1. Pt1 Ru2 W1 (Amm2), -2% equibiaxial strain in (001): mBEEF atomic volume 13.8 A^3/atom
2. Co1 Fe1 Pd2 (P3m1): r²SCAN DOS within ~0.2 eV of EF 0.872 states/eV per atom, average Fermi velocity 3.297 10⁵ m/s, electron spin polarization in an energy window around EF -65.51 %, largest single-site spin moment (m_max) 3.037 Bohr magnetons
3. Ca1 Fe4 La1 Si4 (P4/mmm): HSE calculated energy band gap 0.00 eV
4. Ge5 Hf6 Si1 (C2): r²SCAN DOS within ~0.4 eV of EF 0.319 states/eV per atom
5. rhombohedral Gd6UO12: r²SCAN largest single-site spin moment (m_max) 6.748 Bohr magnetons
6. Mg2Mo4NiRh5 (I4/mmm), -1% biaxial strain in the (001) plane: r²SCAN a 3.897 Å, c-axis lattice parameter 22.55 Å, crystal density 9.755 g cm⁻³, mean distance to the closest neighbouring atom 2.684 Å, shortest bond length from Ni to its first coordination sphere 2.719 Å, maximum distance from Ni to its first-shell neighbors 2.755 Å
7. In3 Ti4 V1 (I4/mmm), uniaxial [100] strain of +3%, laterally clamped: r2SCAN+SOC DOS within ~0.2 eV of EF 0.593 states/eV per atom, strain energy 9.937 meV per atom, uniaxial stress σ (positive in tension) 5.684 GPa
8. F3 O3 Tl3 W1 (R3), at a pressure of 2 GPa: AM05 conduction-band effective mass 0.68 m_0